Calculated properties

- tetragonal AgZn$_{2}$BO$_{4}$ [I-42m, no. 121], (110) surface: r2SCAN surface energy 0.92 J/m²